| Formula | System | Functional | Remark | Result |
|---|---|---|---|---|
| gaseous SiMe3(tBu) | name: (tert-butyl)trimethylsilane | G0W0@ωB97X-D3(BJ)//ωB97X-D3(BJ) | not checked against measurements | binding energy of occupied level 12 (counted from the highest, with levels of like energy grouped) 22.0 eV; binding energy of occupied level 13 (counted from the highest, with levels of like energy grouped) 22.8 eV; binding energy of occupied level 14 (counted from the highest, with levels of like energy grouped) 25.1 eV |
| LaF3 surface with (0001) orientation | ligand transfer F* + SiF2Cl2 → Cl* + SiF3Cl, which hands Cl to a top La atom (originally bonded to 9 F), 1.33 nm² supercell | r²SCAN+rVV10 | not checked against measurements | energy of the most strongly bound state found (relative to the separated reactants) -1.57 eV |